a 5-layer stack of BN in Ab Ca Bc Cb Bc stacking (bottom-up stacking notation, uppercase anions) was studied in optB86b-vdW (remark: not checked against measurements), where its lattice constant (fixed at the monolayer value) equals 2.510 Å, its areal binding energy per interlayer interface equals 25.46 meV Å⁻², its electrostatic potential of the top vacuum region relative to the bottom one equals -289.0 mV and its out-of-plane polarization P_2D (positive upward) equals -2.559 pC/m.

a parallel bilayer of MoS2 sliding from AbA BcB to AbA CaC stacking (sites lettered from the bottom, anions in capitals) was studied in rev-vdW-DF2 (remark: not checked against measurements), where its lattice constant (fixed at the monolayer value) equals 3.163 Å, its change in the electrostatic potential rise from the vacuum below to the vacuum above equals 125.3 mV, its switchable 2D sheet polarization (half the size of the change in dipole per area normal to the plane) equals 0.555 pC/m, its monolayer C11^2D equals 137.9 N/m and its monolayer C12^2D equals 32.2 N/m.

Within r2SCAN+rVV10, a 5-layer WS2 slab with the stacking sequence AbA-BaB-AcA-CbC-BcB (bottom-up stacking notation, uppercase anions) is found to have a lattice constant (fixed at the monolayer value) of 3.173 Å.

a stack of α-In2Se3-type In2S3 (fourfold side up), α-In2Se3-type In2S3 (fourfold side down) and α-In2Se3-type In2S3 (fourfold side down) (bottom to top) in AcBbA BcCaB CaAbC stacking (bottom-up stacking notation, uppercase anions) was studied in optB86b-vdW (remark: not checked against measurements), where its lattice constant (fixed at the monolayer value) equals 3.882 Å.

Within r2SCAN+rVV10, a parallel bilayer of InSe sliding from AbbA BccB to AbbA CaaC stacking (at +2% biaxial strain, sites lettered from the bottom, anions in capitals) (remark: not checked against measurements) is found to have an in-plane lattice constant held at that of the equally strained single layer of 4.085 Å, a change in the electrostatic potential rise from the vacuum below to the vacuum above of -19.8 mV, a switchable 2D sheet polarization (half the size of the change in dipole per area normal to the plane) of 0.087 pC/m, an interlayer binding energy E_b of 14.75 meV Å⁻², an energy barrier for interlayer sliding of 21.90 meV per unit cell and a lateral sliding barrier divided by the in-plane cell area of 1.515 meV Å⁻².

an antiparallel bilayer of SnS2 sliding from AbC AcB to AbC BaC stacking (under a vertical pressure of 4 GPa, sites lettered from the bottom, anions in capitals) was studied in r2SCAN+rVV10 (remark: not checked against measurements), where its lattice constant (fixed at the monolayer value) equals 3.655 Å, its change in the electrostatic potential rise from the vacuum below to the vacuum above equals -82.8 mV, its switchable 2D sheet polarization (half the size of the change in dipole per area normal to the plane) equals 0.367 pC/m, its energy barrier for interlayer sliding equals 51.47 meV per unit cell, its lateral sliding barrier divided by the in-plane cell area equals 4.448 meV Å⁻² and its maximum interlayer shear stress equals 1054 MPa.

a two-layer H-MoTe2 slab in parallel orientation shearing from AbA-BcB to AbA-CaC stacking order (layers pressed together at 2 GPa, registry given from bottom to top, anions as capital letters) was studied in r2SCAN+rVV10 (remark: not checked against measurements), where its lattice constant (fixed at the monolayer value) equals 3.536 Å, its change in the electrostatic potential rise from the vacuum below to the vacuum above equals 161.5 mV, its switchable 2D sheet polarization (half the size of the change in dipole per area normal to the plane) equals 0.715 pC/m, its energy barrier for interlayer sliding equals 35.78 meV per unit cell, its lateral sliding barrier divided by the in-plane cell area equals 3.304 meV Å⁻² and its maximum interlayer shear stress equals 813 MPa.

an α-In2Se3-type monolayer of In2Se3 (at +4% biaxial strain, relaxed from a polar start, fourfold metal below and sixfold above) was studied in DFT-LDA (remark: not checked against measurements), where its cell parameter a equals 4.144 Å, its thickness t between the top and bottom planes of atoms equals 6.49 Å, its height of the middle anion above the metals' mean equals 0.459 Å, its out-of-plane polarization P_2D (positive upward) equals -10.58 pC/m, its vacuum-to-vacuum electrostatic potential step (top minus bottom) equals -1.194 V and its mean in-plane 2D stress (positive if tensile) equals 3.42 N/m.